Calculated properties

When F-43m GaN(110) on F-43m AlP(110) is calculated with r2SCAN+rVV10, the separation work is 2.01 J/m², the minimum interfacial distance is 1.77 Å and the potential step due to the interface dipole is -0.321 eV.

We ran r2SCAN+rVV10 on Im-3m W(100) on I-43d Bi4Si3O12(100) (remark: this method failed a lab check: work of separation) and found that its separation work is 2.46 J/m².

When C2/m As2Te3(100) on Fm-3m MgO(100) is calculated with r2SCAN+rVV10, the separation work is 0.216 J/m², the minimum interfacial distance is 3.22 Å and the potential step due to the interface dipole is 0.138 eV.

When GeO2(110) [P4_2/mnm] deposited on AlInAs2(100) [P-4m2] [zincblende (110)] is calculated with r2SCAN+rVV10, the separation work is 0.946 J/m², the minimum interfacial distance is 1.83 Å and the potential step due to the interface dipole is 1.14 eV.

When CuAl(10-1) [C2/m] deposited on Co(10-10) [P6_3/mmc] is calculated with r2SCAN+rVV10, the separation work is 3.94 J/m², the minimum interfacial distance is 2.33 Å and the contact potential Vc is -0.342 eV.

We ran r2SCAN+rVV10 on NiSb(10-11) [P6_3/mmc] deposited on ZnSe(100) [F-43m] (remark: this method failed a lab check: work of separation) and found that its separation work is 1.02 J/m².

We ran r2SCAN+rVV10 on Tb(0001) [P6_3/mmc] deposited on InSe(0001) [R3m], fit 2 (remark: this method failed a lab check: work of separation) and found that its separation work is 2.10 J/m².

We ran r2SCAN+rVV10 on SrMnO3(111) [Pm-3m] deposited on Al2O3(01-12) [R-3c] and found that its separation work is 1.92 J/m², its minimum interfacial distance is 1.71 Å and its potential step due to the interface dipole is -1.61 eV.

When Ti9Se2(010) [Pbam] deposited on LaMg(100) [Pm-3m] is calculated with r2SCAN+rVV10, the separation work is 1.79 J/m², the minimum interfacial distance is 2.75 Å and the contact potential Vc is 1.58 eV.

We ran r2SCAN+rVV10 on AlGaAs2(100) [P-4m2] [zincblende (110)] deposited on Ca3BiN(110) [Pm-3m] and found that its separation work is 0.653 J/m², its minimum interfacial distance is 2.89 Å and its potential step due to the interface dipole is 1.88 eV.

When C2/m Hf2Te(001) on P63/mmc Ti(0001), fit 2 is calculated with r2SCAN+rVV10, the separation work is 2.46 J/m², the minimum interfacial distance is 2.77 Å and the contact potential Vc is -1.28 eV.

When CsS(101) [Immm] deposited on CuScS2(11-20) [P3m1] is calculated with r2SCAN+rVV10, the separation work is 0.650 J/m², the minimum interfacial distance is 2.31 Å and the potential step due to the interface dipole is -3.21 eV.